DFT results

With DFT (r2SCAN), we obtain for a V_C[0] center in SrC2-II (24-atom cell) a mean outward NN displacement Δr around the defect of -0.601 Å and a largest host-atom relaxation distance of 0.605 Å.

Calculations on a V_Co[0] center in CoNi2O3 [P-3m1] (24-atom cell) with DFT (PBEsol) yield a mean outward NN displacement Δr around the defect of 0.149 Å and a largest host-atom relaxation distance of 0.149 Å.

With DFT (PBEsol), we obtain for a neutral W-on-Mo antisite (site 2 of 2) in WMo4C5 [Amm2] (30-atom cell) a mean outward NN displacement Δr around the defect of -0.003 Å and a largest host-atom relaxation distance of 0.004 Å.

With DFT (PBE), we obtain for a Si_C[0] center (site 5 of 5) in Si6C5Ge [Cm] (24-atom cell) a mean outward NN displacement Δr around the defect of 0.232 Å and a largest host-atom relaxation distance of 0.258 Å.